Calculated properties

Pd2AuCu2 (Cmcm, #63)
functional: SevenNet-0 (machine-learned potential)
ΘD (elastic): 201.4 K

Sr2RhPt3Si4 (P-4m2, #115), neutral Pt interstitial, 30-atom cell, μi = μi(pure element)
functional: PET-OMat-S (machine-learned potential)
E_form: 1.50 eV

InGa3P3As (R3m, #160)
functional: mBEEF
calculated largest spacing between adjacent energy levels near the Fermi level: 0.765 eV
calculated energy gap between occupied and unoccupied states: 0.765 eV

In2Ga2N3As (P3m1, #156)
functional: DFT-PBEsol
average volume per atom: 16.0 Å³ per atom

Ti4N (Cmmm, #65), neutral Ti-site vacancy (15-fold site), 30-atom supercell
functional: r2SCAN+rVV10
DOS within ~0.4 eV of EF: 0.915 states/eV per atom

Au4Cu2Zn3 (C2/m, #12)
functional: vdW-DF3-opt1
DOS within ~0.4 eV of EF: 0.271 states/eV per atom

Fr5RbH2Cl4 (P3m1, #156), distant pair
functional: r2SCANh
calculated largest spacing between adjacent energy levels near the Fermi level: 3.633 eV
calculated energy gap between occupied and unoccupied states: 3.633 eV

La2AsTe (P4/mmm, #123), (1 1 0) surface plane, 12.5 Å thick
functional: vdW-DF2
vacuum work function: 3.21 eV

Hf5CN4 (I4/mmm, #139), neutral Hf-site vacancy (next to 1 C and 5 N), 50-atom supercell
functional: HISS
DOS within ~0.4 eV of EF: 0.198 states/eV per atom

hexagonal TiB2, (10-11) surface plane, 6.1 Å thick
functional: PBEsol+DMFT
largest long-lived d-shell local moment in the paramagnetic state: 0.111 μB
largest instantaneous d-shell magnetic moment: 1.542 μB
quasiparticle mass renormalisation: 1.098

HfPtNiZn (F-43m, #216), neutral Pt on the Hf site, 32-atom cell, μi = μi(pure element)
functional: DFT-HSE06
remark: doubtful: it includes the strain energy of another functional's geometry
E_form: 1.53 eV

MgCdTeSe (Cc)
functional: SCAN+rVV10
harmonic mean of the directional hole effective masses: 0.379 m₀

Pt3TeSe4S (Cm, #8)
functional: r2SCAN+D3(BJ)
average volume per atom: 21.4 Å³ per atom

YZr2N3 (I4/mmm, #139), P substituting for N (next to 1 Y and 5 Zr), sublattice concentration 1/15
functional: DFT-PBEsol
DOS within ~0.4 eV of EF: 0.265 states/eV per atom

BeZnS2 (Pna21), neutral Cu interstitial, 32-atom cell, from the pure elements
functional: DFT-HSE06
remark: doubtful: it includes the strain energy of another functional's geometry
E_form: 3.79 eV

Sr2PdCuAs2 (P-6m2, #187), (11-20) surface plane, 6.3 Å thick
functional: r2SCAN+rVV10
vacuum work function: 3.72 eV

Rh4Pd (Immm), (001) surface, 6.7 Å film
functional: DFT-HSE06
vacuum work function: 4.52 eV

ScSbO4 (P2_1/c, #14), (0 0 1) surface plane, 5.3 Å thick
functional: SCAN+rVV10
valence band maximum below the vacuum level: 7.21 eV

In3GaAs3Sb (Amm2, #38), neutral In-site vacancy (next to 4 As), 32-atom cell, μi = μi(pure element)
functional: DFT (LDA)
remark: doubtful: it includes the strain energy of another functional's geometry
E_form: 3.52 eV

stannite Cu2ZnSiS4, Ga substituting for Zn, sublattice concentration 1/4
functional: DFT-PBEsol
remark: doubtful
total spin magnetic moment of the cell: 0.108 μB
maximum local spin moment: 0.025 μB

GeSi4 (I41/amd), (001) surface, 13.7 Å film, hydrogen-capped
functional: DFT-PBEsol
conduction band minimum below the vacuum level: 4.03 eV

Ti2Ir2Sn (P4/mbm, #127), neutral Ti-site vacancy, 30-atom cell, μi = μi(pure element)
functional: DFT-r2SCAN
E_form: 3.98 eV

Au2ZnAt4 (I-42m), (101) surface, 5.7 Å film
functional: PET-MAD-S 1.6 (machine-learned potential)
γ_surf: -0.04 J/m²

SrAg2Zn (R3m, #160), (11-20) surface plane, 9.1 Å thick
functional: rev-vdW-DF2
vacuum work function: 3.67 eV

Hf2CoSn (P2_1/m, #11), (1 0 0) surface plane, 5.4 Å thick
functional: DFT-HSE06
DOS within ~0.2 eV of EF: 0.509 states/eV per atom

TlHfS2Cl (P2_1/m, #11), (0 0 1) surface plane, 8.4 Å thick
functional: DFT-PBEsol
valence band maximum below the vacuum level: 6.14 eV

TiPt7 (C2/m)
functional: SOGGA11
DOS within ~0.4 eV of EF: 0.823 states/eV per atom

CoPdNi2 (P-6m2, #187), (11-20) surface plane, 3.8 Å thick
functional: DFT-PBEsol
DOS within ~0.2 eV of EF: 1.381 states/eV per atom
spin polarization near the Fermi level: -73.04 %
maximum local spin moment: 1.995 μB

Ga2Al5P4As3 (R3m, #160)
functional: DD-r2SCANH
calculated largest spacing between adjacent energy levels near the Fermi level: 2.055 eV
calculated energy gap between occupied and unoccupied states: 2.055 eV

CdAt2 (P-3m1, #164), isolated sheet, 2-layer slab
functional: HLE16
conduction band minimum below the vacuum level: 4.71 eV

Hf3TiMo4N4 (I4mm)
functional: DFT-r2SCAN
transverse elastic wave velocity in the polycrystal: 3.695 km s⁻¹
ΘD (elastic): 522.2 K

InMnI3, (110)-oriented slab, film thickness ~8 Å, plane indexed on the ordered lattice, Cl replacing the outermost I atoms
functional: DFT-PBEsol
net magnetization: 1.00 μ_B/atom